Simulation summary

substitutional Bi on the Ni site in amorphous Ni50Ta50, mean over sites by RPBE on r²SCAN geometries (remark: not checked against measurements; a learned potential made the glass; some hops end in hardly any well; only 1 site gave a value; sites were chosen for an easy hop of the host's atom) → migration barrier into a neighboring Ni vacancy 2.22 eV